DFT results

Calculations on CrRuIr2 (P4/mmm, no. 123) (on the lattice of NbRuIr2) with DFT-HSE06 (remark: doubtful) yield a magnetic moment per atom of 0.14 μB per atom.

With DFT-r2SCAN, we obtain for Nb2Ti3V4 (P-3m1, no. 164) (-1% biaxial strain in the (0001) plane) a DOS within ~0.2 eV of E_F of 1.255 states/eV per atom, an E(ε) − E(0) of 1.757 meV per atom and a direction-averaged in-plane stress σ_ip (positive for tension) of -1.621 GPa.

Calculations on InGa2TeSe2 (P3m1, no. 156) (at 1.5 GPa) with M06-HF yield a calculated electronic band gap of 5.32 eV.

Calculations on Cs2NbI6 (Fm-3m) with PBEsol+DMFT yield a highest long-lived on-site d-electron moment in the paramagnetic (PM) phase of 0.990 μ_B and a largest instantaneous d-shell moment m_inst of 1.749 μ_B.